PBEsol+D3 predicts that zinc blende magnesium selenide (F$\bar{4}$3m, #216) (shear strain of +1.12% between the [001] and [110] directions) has a m$_{e}$* of 0.19 m_e. r2SCAN+D4 predicts that C$_{11}$H$_{13}$ClN$_{2}$O (P$\bar{1}$, #2) (remark: doubtful) has a m$_{e}$* of 5.14 m_e. DFT (r2SCAN) predicts that LaBiAl2O6 (Imm2) has a m$_{e}$* of 0.38 m_e. MS0 predicts that AuCa$_{2}$ClO$_{2}$ (R$\bar{3}$m, #166) (biaxial ε$_{∥}$ = +2%, (0001) plane) has a m$_{e}$* of 0.55 m_e. HLE17 predicts that BiGa$_{4}$P$_{3}$ (I$\bar{4}$2m, #121) has a m$_{e}$* of 0.05 m_e. DFT-LDA gives C$_{12}$H$_{14}$N$_{4}$O$_{6}$Zn (P$\bar{1}$, #2) a m$_{e}$* of 1.80 m_e. DFT (r2SCAN) gives In3AlP3As (P3m1) (-0.75% biaxial strain in the (0001) plane) a m$_{e}$* of 0.10 m_e. DFT (r2SCAN) predicts that marcasite FeS2 (Pnnm) (+2.4% uniaxial strain along [010], other dimensions held) has a m$_{e}$* of 1.54 m_e. hybrid DFT (HSE06) predicts that CaPb$_{2}$Te$_{3}$ (Immm, #71) has a m$_{e}$* of 0.17 m_e. GFN1-xTB (tight binding) predicts that Mo2W2S7Te (P3m1) (+0.8% uniaxial strain along [11-20]) has a m$_{e}$* of 0.58 m_e. LAK predicts that aluminum(II) oxide (AlO) (Imm2, #44) (biaxial ε$_{∥}$ = -1%, (010) plane) has a m$_{e}$* of 0.70 m_e. DFT-LDA gives CdCl$_{6}$CrTl (P312, #149) a m$_{e}$* of 1.13 m_e. HSE06+D3 gives BiF$_{6}$NO$_{2}$ (Cmmm, #65) a m$_{e}$* of 0.98 m_e. hybrid DFT (HSE06) gives ordered Mg$_{0.25}$Cd$_{0.25}$Zn$_{0.5}$S (I$\bar{4}$2m, #121) (biaxial ε$_{∥}$ = +2.25%, (001) plane) a m$_{e}$* of 0.21 m_e. DFT (PBEsol) gives ZrSiC2 (P3m1) a m$_{e}$* of 0.30 m_e. DFT (PBEsol) predicts that Sc2Ga4AlInO12 (C2) (-2% uniaxial strain along [100]) has a m$_{e}$* of 0.34 m_e. rev-vdW-DF2 gives H$_{3}$Se$_{2}$ (P1, #1) (at 4 GPa) a m$_{e}$* of 0.27 m_e. r2SCAN+D3(BJ) predicts that monoclinic tetrathiafulvalene (C$_{6}$H$_{4}$S$_{4}$) (remark: doubtful) has a m$_{e}$* of 1.32 m_e. TASK predicts that Ga2Al4P3Sb3 (Pmm2) (remark: doubtful) has a m$_{e}$* of 0.25 m_e. hybrid DFT (HSE06) gives chalcopyrite magnesium silicon phosphide a m$_{e}$* of 0.34 m_e. rVV10 predicts that C$_{2}$H$_{14}$F$_{4}$O$_{5}$SZr (P$\bar{1}$, #2) (remark: doubtful) has a m$_{e}$* of 7.40 m_e. SOGGA predicts that RbScI4O12 (C2) has a m$_{e}$* of 1.22 m_e. DFT (r2SCAN) predicts that BePb$_{5}$S$_{4}$Te$_{2}$ (P3m1, #156) has a m$_{e}$* of 0.43 m_e. DFT-LDA predicts that B$_{2}$CaF$_{8}$ (P$\bar{3}$m1, #164) ((0001) biaxial strain, ε$_{∥}$ = +1.6%, ε$_{⊥}$ = 0) (remark: doubtful: it relaxed to a cell whose proportions differ from the given one's by over 8%) has a m$_{e}$* of 0.97 m_e.